{"formula": "MgSnP2", "sg": "#122", "xc": "r2SCAN", "elastic constant C44 [GPa]": 41.99, "maximum phonon frequency at Γ (simulation cell) [cm^-1]": 365.8, "Poisson's ratio ν_H in the Hill approximation": 0.297, "polycrystalline longitudinal sound velocity [km s⁻¹]": 5.500, "isotropic aggregate V_S [km s⁻¹]": 2.958, "elastic-constant Debye temperature T_D [K]": 336.5}
{"formula": "Al5P2AsSb2", "sg": "#119", "xc": "PET-MAD-S 1.6 (machine-learned potential)", "elastic constant C44 [GPa]": 48.13, "Poisson's ratio ν_H in the Hill approximation": 0.259, "calculated Vickers hardness (empirical relation) [GPa]": 5.568, "polycrystalline longitudinal sound velocity [km s⁻¹]": 5.682, "isotropic aggregate V_S [km s⁻¹]": 3.240, "elastic-constant Debye temperature T_D [K]": 369.8}
{"formula": "In2CF2", "sg": "#164", "xc": "LDA", "elastic constant C44 [GPa]": 68.08, "Poisson's ratio ν_H in the Hill approximation": 0.314, "polycrystalline longitudinal sound velocity [km s⁻¹]": 5.420, "isotropic aggregate V_S [km s⁻¹]": 2.825, "elastic-constant Debye temperature T_D [K]": 403.7}
{"formula": "MgPd2Ga", "sg": "#123", "xc": "SevenNet-0 (machine-learned potential)", "elastic constant C44 [GPa]": 43.10, "Poisson's ratio ν_H in the Hill approximation": 0.409}
{"formula": "Be2SnSiAs4", "sg": "#82", "xc": "PET-OMat-S (machine-learned potential)", "elastic constant C44 [GPa]": 56.81, "Poisson's ratio ν_H in the Hill approximation": 0.218, "polycrystalline longitudinal sound velocity [km s⁻¹]": 5.294, "isotropic aggregate V_S [km s⁻¹]": 3.178, "elastic-constant Debye temperature T_D [K]": 379.2}
{"formula": "BaPbTe2", "sg": "#166", "xc": "PET-OMAD-S (machine-learned potential)", "elastic constant C44 [GPa]": 30.40, "Poisson's ratio ν_H in the Hill approximation": 0.287, "polycrystalline longitudinal sound velocity [km s⁻¹]": 2.947, "isotropic aggregate V_S [km s⁻¹]": 1.611, "elastic-constant Debye temperature T_D [K]": 159.4}
{"formula": "Zr2In2N", "sg": "R-3m", "xc": "MACE-MPA-0 (machine-learned potential)", "elastic constant C44 [GPa]": 31.21, "Poisson's ratio ν_H in the Hill approximation": 0.317, "polycrystalline longitudinal sound velocity [km s⁻¹]": 4.808, "isotropic aggregate V_S [km s⁻¹]": 2.487, "elastic-constant Debye temperature T_D [K]": 308.7}
{"formula": "Zn3Hg3Se5Te", "sg": "P3m1", "xc": "Stillinger-Weber (force field)", "elastic constant C44 [GPa]": 18.27, "Poisson's ratio ν_H in the Hill approximation": 0.337, "polycrystalline longitudinal sound velocity [km s⁻¹]": 3.551, "isotropic aggregate V_S [km s⁻¹]": 1.760, "elastic-constant Debye temperature T_D [K]": 198.4}
{"formula": "HfTiWN3", "sg": "#107", "xc": "MACE-MPA-0 (machine-learned potential)", "elastic constant C44 [GPa]": 60.02, "Poisson's ratio ν_H in the Hill approximation": 0.341, "polycrystalline longitudinal sound velocity [km s⁻¹]": 5.869, "isotropic aggregate V_S [km s⁻¹]": 2.883, "elastic-constant Debye temperature T_D [K]": 436.4}
{"formula": "K3Ag3Sb2", "sg": "#166", "xc": "PET-OMat-S (machine-learned potential)", "elastic constant C44 [GPa]": 8.37, "Poisson's ratio ν_H in the Hill approximation": 0.325, "polycrystalline longitudinal sound velocity [km s⁻¹]": 2.578, "isotropic aggregate V_S [km s⁻¹]": 1.313, "elastic-constant Debye temperature T_D [K]": 137.6}
{"formula": "Ba3Sc2ZrO9", "sg": "#164", "xc": "MACE-MPA-0 (machine-learned potential)", "elastic constant C44 [GPa]": 64.20, "Poisson's ratio ν_H in the Hill approximation": 0.306, "polycrystalline longitudinal sound velocity [km s⁻¹]": 5.991, "isotropic aggregate V_S [km s⁻¹]": 3.165, "elastic-constant Debye temperature T_D [K]": 426.5}
{"formula": "Rh2CuGe", "sg": "#225", "xc": "PBEsol", "elastic constant C44 [GPa]": 98.26, "Poisson's ratio ν_H in the Hill approximation": 0.345, "polycrystalline longitudinal sound velocity [km s⁻¹]": 5.548, "isotropic aggregate V_S [km s⁻¹]": 2.700, "elastic-constant Debye temperature T_D [K]": 384.9}
{"formula": "Ge2BiSbS5", "sg": "#160", "xc": "rVV10", "elastic constant C44 [GPa]": 11.75, "Poisson's ratio ν_H in the Hill approximation": 0.320}
{"formula": "ZrCuAg", "sg": "#129", "xc": "MACE-MPA-0 (machine-learned potential)", "remark": "doubtful: it relaxed to a cell whose proportions differ from the given one's by over 8%", "elastic constant C44 [GPa]": 53.08, "Poisson's ratio ν_H in the Hill approximation": 0.353, "polycrystalline longitudinal sound velocity [km s⁻¹]": 4.008, "isotropic aggregate V_S [km s⁻¹]": 1.910, "elastic-constant Debye temperature T_D [K]": 244.8}
{"formula": "chalcopyrite CuBSe2", "sg": "#122", "xc": "PET-OMAD-S (machine-learned potential)", "elastic constant C44 [GPa]": 62.51, "maximum phonon frequency at Γ (simulation cell) [cm^-1]": 574.5, "Poisson's ratio ν_H in the Hill approximation": 0.280, "polycrystalline longitudinal sound velocity [km s⁻¹]": 5.271, "isotropic aggregate V_S [km s⁻¹]": 2.914, "elastic-constant Debye temperature T_D [K]": 379.4}
{"formula": "Sc4Al3N7", "sg": "#166", "xc": "PBEsol", "elastic constant C44 [GPa]": 160.8, "Poisson's ratio ν_H in the Hill approximation": 0.207, "polycrystalline longitudinal sound velocity [km s⁻¹]": 10.25, "isotropic aggregate V_S [km s⁻¹]": 6.230, "elastic-constant Debye temperature T_D [K]": 953.2}